Simulation summary

Crystal	Symmetry	Case	experiment	Theory	Remark	Formation energy per atom [eV/atom]
Ti4N4SO	No. 8	-	-	MACE-MPA-0 (machine-learned potential)	-	-1.58
Ti2IrNiSi2	Pmn21	-	-	MACE-MPA-0 (machine-learned potential)	-	-0.92
rock salt ScS	-	-	formation enthalpy -413 kJ/mol (NaCl type, 298 K)	GGA-PBEsol	-	-2.02
SnPtSe2S2	-	two-dimensional crystal	-	r²SCAN	-	-0.47
TiSi	No. 65	-	TiSi (orthorhombic, Pnma): formation enthalpy -39.2 kcal/mol	GGA-PBE	doubtful: it includes the strain energy of another functional's geometry	-0.53
Hf3ZrS2Se4Te2	-	two-dimensional crystal	-	r²SCAN	-	-1.47
In2Ga3N5	No. 5	-	-	PET-MAD-S 1.6 (machine-learned potential)	-	-0.42
In3GaO6	No. 146	-	-	r2SCAN+D4	doubtful: it includes the strain energy of another functional's geometry	-1.90
3R-NbSe2	-	-	-	GGA-PBE	doubtful: it includes the strain energy of another functional's geometry	-0.82
MnP-type WP	No. 62	-	-	GGA-PBE	-	-0.38
TaNb2Cr3N6	P31m	-	-	SCAN	doubtful: it includes the strain energy of another functional's geometry	-0.74
Sn3S2Se4	No. 12	-	-	PET-OMat-S+D3(BJ) (machine-learned potential)	-	-0.43
GeHf2SnO8	P-4m2	-	-	revTPSS	doubtful: it includes the strain energy of another functional's geometry	-2.32
Mg2TiSnO6	No. 146	-	-	MACE-MPA-0+D3(BJ) (machine-learned potential)	-	-2.73
NbMo3S3Se2Te3	Pm	-	-	rev-vdW-DF2	-	-0.65
Au5CuSn6	No. 148	-	-	LAK	doubtful: it includes the strain energy of another functional's geometry	0.05
In2PSb	No. 160	-	-	SevenNet-l3i5 (machine-learned potential)	-	-0.13
Hf2TaNb2C5	No. 12	-	-	GGA-PBEsol	-	-0.83
TaMoSe3Te	No. 156	-	-	MS2	doubtful: it includes the strain energy of another functional's geometry	-0.59
beta-TaNO	-	-	-	MACE-MPA-0+D3(BJ) (machine-learned potential)	-	-2.11
Hf3ZrTe3S2Se3	No. 8	-	-	r²SCAN	doubtful: it includes the strain energy of another functional's geometry	-1.41
Hf2GeSiO8	No. 82	-	-	r2SCAN+D3(BJ)	-	-3.15
Hf2Pd	No. 139	-	-	GGA-PBEsol	-	-0.53
W2Te3S	-	two-dimensional crystal	-	RPBE	doubtful: it includes the strain energy of another functional's geometry	-0.22